First-principles data

Q: What does PBEsol give for Cr2SnTe4 in I41/amd, #141?
A: The largest single-site spin moment (m_max) is 3.145 μ_B.

Task: estimate the r²SCAN+D3(BJ) result for S8VZr3 in R-3m, #166.
Answer: enthalpy of formation -1.6 eV/atom

Q: What does PET-MAD-S 1.6 (machine-learned potential) give for HfP2Pd2 in P-3m1, #164?
A: The softest optical mode frequency at q = 0 (negative if unstable) is 98.51 1/cm.

Task: estimate the vdW-DF2 result for the BiIn2Sr (100) surface in Pmmn, #59 (7.3 Å film) (remark: doubtful).
Answer: average DOS within approximately ±0.2 eV of the Fermi level 0.256 states/eV per atom

Task: estimate the r2SCAN result for cobalt incorporated on the silicon sublattice in Mn5Si3-type Si3Zr5 (1 in 12) (remark: doubtful).
Answer: ΔE_sub 2.7 eV

Q: What does HSE06 give for a neutral boron vacancy (site 1 of 3) in B5Ir3Mo2 in Imm2, #44 (50-atom cell, from the pure elements) (remark: doubtful: it includes the strain energy of another functional's geometry)?
A: The ΔEf is 2.0 eV.

Task: estimate the r²SCAN+SOC result for bromine incorporated on the selenium sublattice (next to 1 Ta and 2 W) in a sheet of S2Se2TaW (1 in 12).
Answer: average DOS within approximately ±0.4 eV of the Fermi level 0.347 states/eV per atom

Q: What does MACE-MPA-0 (machine-learned potential) give for a neutral interstitial oxygen atom in CHf3N3Zr in Pm-3m, #221 (32-atom cell, from the pure elements)?
A: The ΔEf is -0.2 eV.